Calculated properties

| Crystal | Symmetry | Case | Theory | Result |
|---|---|---|---|---|
| Mg<sub>2</sub>LaPd<sub>2</sub> | I4/mmm | - | PET-OMat-S (machine-learned potential) | energy of formation -0.7 eV/atom |
| SrPt4Ga2 | P42/mnm | neutral B interstitial, 28-atom cell, from the pure elements | r²SCAN | defect formation energy 0.8 eV |
| Hf<sub>2</sub>Zr<sub>2</sub>VS<sub>10</sub> | C2/m | - | rVV10 | lattice constant a 22.07 Å; lattice constant b 3.636 Å; lattice constant c 8.524 Å |
| Ba5Ge2Bi | I4/mcm | neutral Ba interstitial, 32-atom cell | HSE | density of states within about 0.4 eV of the Fermi level 0.536 states/eV per atom |
| K2MnGeF6 | R-3 | - | r2SCAN+rVV10 | largest spin moment on one atom 4.391 μB |
| CoNi<sub>2</sub>RuCu<sub>3</sub> | Imm2 | - | PET-OMat-S (machine-learned potential) | volume 12 Å³/atom |
| HfSc<sub>8</sub>Ge<sub>3</sub>N<sub>3</sub> | Cm | middle impurity pair | r²SCAN | shortest distance between the two Hf atoms 4.107 Å |
| Y<sub>2</sub>GeSb | Cmcm | (001)-oriented surface, t<sub>film</sub> = 4.1 Å | GGA-PBEsol | electron affinity 3.3 eV |
| Ta<sub>5</sub>Mo<sub>4</sub>Pt | P4/mmm | (110)-oriented surface, t<sub>film</sub> = 6.8 Å | GGA-PBEsol | surface energy 2.8 J/m2 |
| Ga<sub>4</sub>AlBP<sub>6</sub> | P3m1 | Al<sub>B</sub> (q = 0), 48-atom simulation cell, with respect to the elemental phases | PET-OMat-S (machine-learned potential) | defect formation energy -2.1 eV |
| BaMgIn<sub>3</sub> | I4mm | V<sub>In</sub> (q = 0) (5-fold site), 25-atom supercell | HSE | density of states within about 0.4 eV of the Fermi level 0.357 states/eV per atom |
| Ba<sub>6</sub>NO<sub>3</sub>F<sub>2</sub> | C2/m | (010)-oriented surface, t<sub>film</sub> = 17.6 Å | GGA-PBEsol | density of states within about 0.2 eV of the Fermi level 0.262 states/eV per atom |